DFT results

1. B₄AlSb₅ [No. 44]: PET-OMAD-S (machine-learned potential) shear modulus (Hill average) 54.81 GPa, Young's modulus (Hill average) 135.5 GPa
2. CsCaBr2I [Pmma]: GGA-PBE shear modulus (Hill average) 9.49 GPa, Young's modulus (Hill average) 24.16 GPa, Poisson's ratio (Hill average) 0.274, longitudinal speed of sound in a polycrystal 2.881 km/s, transverse speed of sound in a polycrystal 1.609 km/s
3. double perovskite Cs₂NaScCl₆: vdW-DF2 shear modulus (Hill average) 13.86 GPa, Young's modulus (Hill average) 35.20 GPa, elastic constant C11 46.80 GPa, elastic constant C12 14.83 GPa, elastic constant C44 12.60 GPa
4. BaSrZr₂O₆ (barium strontium zirconium oxide) [No. 225]: LDA shear modulus (Hill average) 102.7 GPa, Young's modulus (Hill average) 257.8 GPa, elastic constant C11 359.5 GPa, elastic constant C12 83.90 GPa, elastic constant C44 84.16 GPa
5. L12 Pd3Sn [Pm-3m]: GGA-PBEsol (remark: doubtful: differences from other cells or methods may come from unequal k-meshes, smearings or other settings) shear modulus (Hill average) 65.96 GPa, Young's modulus (Hill average) 175.7 GPa, elastic constant C11 238.9 GPa, elastic constant C12 141.4 GPa, elastic constant C44 80.81 GPa, Poisson's ratio (Hill average) 0.332
6. Cs₂NiF₆ (cesium nickel fluoride) [No. 225]: GGA-PBE shear modulus (Hill average) 6.66 GPa, Young's modulus (Hill average) 17.56 GPa, elastic constant C11 25.14 GPa, elastic constant C12 11.63 GPa, elastic constant C44 6.60 GPa
7. NaSrIn3P4 [P-43m]: PET-OMAD-S+D3(BJ) (machine-learned potential) shear modulus (Hill average) 12.81 GPa, Young's modulus (Hill average) 35.59 GPa, elastic constant C11 76.63 GPa, elastic constant C12 41.76 GPa, elastic constant C44 10.41 GPa, Poisson's ratio (Hill average) 0.389
8. CsScHf₂O₆ (cesium scandium hafnium oxide) [No. 38]: MACE-MPA-0+D3(BJ) (machine-learned potential) shear modulus (Hill average) 61.36 GPa, Young's modulus (Hill average) 160.0 GPa, Poisson's ratio (Hill average) 0.303, longitudinal speed of sound in a polycrystal 5.452 km/s, transverse speed of sound in a polycrystal 2.896 km/s, elastic Debye temperature 396.8 K
9. ordered Ga₀.₄Al₀.₆As [No. 160]: GFN1-xTB (tight binding) shear modulus (Hill average) 28.77 GPa, Young's modulus (Hill average) 74.87 GPa, elastic constant C11 107.6 GPa, elastic constant C12 43.95 GPa, elastic constant C13 37.42 GPa, elastic constant C33 112.8 GPa
10. Co₃Pt₂Pd₂ intermetallic [No. 139]: EAM (force field) (remark: doubtful: it relaxed to a cell whose proportions differ from the given one's by over 8%) shear modulus (Hill average) 57.65 GPa, Young's modulus (Hill average) 159.7 GPa, elastic constant C11 306.4 GPa, elastic constant C12 191.5 GPa, elastic constant C13 217.6 GPa, elastic constant C33 238.4 GPa
11. CuAu-ordered Ga2PAs [P-4m2]: GGA-PBEsol shear modulus (Hill average) 45.91 GPa, Young's modulus (Hill average) 115.3 GPa, elastic constant C11 148.3 GPa, elastic constant C12 30.52 GPa, elastic constant C13 57.18 GPa, elastic constant C33 121.3 GPa
12. Ge3Si7 [Cm]: Tersoff (force field) shear modulus (Hill average) 54.35 GPa, Young's modulus (Hill average) 135.9 GPa, Poisson's ratio (Hill average) 0.250, Vickers hardness (empirical estimate) 8.207 GPa, longitudinal speed of sound in a polycrystal 7.017 km/s, transverse speed of sound in a polycrystal 4.050 km/s
13. BiSb₃Se₆ [No. 160]: PET-OMAD-S+D3(BJ) (machine-learned potential) shear modulus (Hill average) 22.96 GPa, Young's modulus (Hill average) 59.48 GPa, elastic constant C11 82.13 GPa, elastic constant C12 28.06 GPa, elastic constant C13 37.84 GPa, elastic constant C33 64.68 GPa
14. ZrBrCl [No. 129]: PET-OMat-S (machine-learned potential) shear modulus (Hill average) 37.79 GPa, Young's modulus (Hill average) 90.80 GPa, elastic constant C11 99.71 GPa, elastic constant C12 38.55 GPa, elastic constant C13 14.69 GPa, elastic constant C33 120.7 GPa
15. Si₃As₄ [No. 215]: LDA shear modulus (Hill average) 43.49 GPa, Young's modulus (Hill average) 107.6 GPa, elastic constant C11 110.1 GPa, elastic constant C12 47.35 GPa, elastic constant C44 54.12 GPa
16. Nb: GFN1-xTB (tight binding) shear modulus (Hill average) 33.96 GPa, Young's modulus (Hill average) 91.63 GPa, elastic constant C11 142.3 GPa, elastic constant C12 80.74 GPa, elastic constant C44 36.24 GPa; vs measured: shear modulus 37 GPa, Young's modulus 105 GPa (bcc, 298 K), C11 252.7 GPa (bcc, single crystal), C12 139 GPa (bcc, single crystal), C44 29 GPa (bcc)